PBEsol predicts that AlN (aluminum nitride) has a Hill-averaged shear modulus G_H of 119.8 GPa, a VRH-averaged elastic modulus E of 300.1 GPa, an elastic constant C11 of 381.4 GPa, an elastic constant C12 of 137.7 GPa and an elastic constant C13 of 107.4 GPa. In experiments on it, the shear modulus is 131 GPa (ceramic, average over several tests, plate impact tests), the Young's modulus is 310 GPa (hexagonal), the C11 is 402.5 GPa (wurtzite), the C12 is 140 GPa (hexagonal, single crystal, extracted by fitting measured SAW data, surface acoustic wave velocities) and the C13 is 100 GPa (wurtzite, 300 K).
PW91 gives B2 RuGa in Pm-3m an electronic DOS in a window of about ±0.2 eV centered on the Fermi energy of 0.934 states/eV per atom and a Fermi-surface average of v_F of 4.657 10⁵ m/s.
PBEsol gives NbHf2N3 in #164 a density ρ of 12.25 g/cc, a mean nearest-neighbour distance of 2.219 Å, an a of 3.162 Å, a lattice constant c of 7.698 Å and a ⟨d⟩ from the Nb site to its 6 NNs of 2.231 Å.
PET-MAD-S 1.6 (machine-learned potential) predicts that MgGeN2 (magnesium germanium nitride) in #160 (under biaxial strain of +2.4% in the (0001) plane) has a strain energy of 14.31 meV per atom and a mean in-plane stress (negative in compression) of 7.556 GPa.
PBEsol gives wurtzite silicon carbide an elastic constant C33 of 546.7 GPa, an elastic constant C44 of 150.5 GPa, a Poisson's ratio (Voigt–Reuss–Hill average) of 0.173, a hardness (Vickers, empirical estimate) of 27.98 GPa, an aggregate compressional wave velocity V_P of 12.07 km/s and a polycrystalline transverse sound velocity of 7.587 km/s. When SiC (phase not stated) is measured, the Poisson's ratio is 0.19 (ceramic, sintered), the Knoop hardness is 2480 kgf/mm² (nominal value), the longitudinal speed of sound is 12.2 km/s (ceramic, average over several tests, plate impact tests) and the transverse speed of sound is 7.27 km/s.
PET-OMat-S (machine-learned potential) gives Nb3CN in #160 an atomic volume of 13.0 Å³ per atom.
PET-OMAD-S (machine-learned potential) gives TaTiCN in #123 an atomic volume of 10.2 Å³ per atom.
PBEsol predicts that SnPb2S2Se in #139 has a Hill-averaged shear modulus G_H of 30.89 GPa, a VRH-averaged elastic modulus E of 78.68 GPa, an elastic constant C11 of 98.08 GPa, an elastic constant C12 of 60.83 GPa, an elastic constant C13 of 14.22 GPa and an elastic constant C33 of 146.1 GPa.
LDA gives D022 titanium trialuminide (-0.8% uniaxial strain parallel to [001]) an electronic DOS in a window of about ±0.2 eV centered on the Fermi energy of 0.423 states/eV per atom, a Fermi-surface average of v_F of 4.660 10⁵ m/s, a strain energy of 0.802 meV per atom and a longitudinal stress in uniaxial tension (+) or compression (−) of -1.883 GPa.
PBEsol predicts that AlInScN3 in #156 has a zero-frequency electronic refractive index (directional average) of 2.868 and an optical anisotropy Δn (n_e − n_o) of -0.005.
PBEsol predicts that AgSc3N in #221 has an atomic volume of 16.8 Å³ per atom.
PBEsol gives NbAlC2 in #156 a resistivity ρ at 300 K of 61.7 uOhm cm.